Ba2CrNbO6 (P63/mmc) by PBEsol+U, on the structure from r²SCAN, of the electrons alone, at long wavelengths → refractive index 2.412, birefringence 0.058
Bi2In4S9 (P21/m) by a search for surface states (r²SCAN+rVV10) → computed semilocal surface band gap 0.87 eV
CuMg28AuAl2O32 (Cmmm) by r²SCANh → energy of formation -2.81 eV per atom
LaAu2Si2 (I4/mmm), V_La[0] by DFT (r2SCAN) → change of the net moment by a vacancy 0.00 μB